Compound	Symmetry	Functional	Remark	Total energy with respect to the CsCl structure type [meV atom⁻¹]
TlBi	R$\bar{3}$m, rhombohedral	PET-OMAD-S (machine-learned potential)	-	-54.25
FeNi	R$\bar{3}$m, rhombohedral	r2SCAN meta-GGA	doubtful: it includes the strain energy of another functional's geometry	-32.40
L11 CoPt	-	PET-OMat-S (machine-learned potential)	-	-107.5
tetragonal NbRu	-	PET-MAD-S 1.6 (machine-learned potential)	-	0.00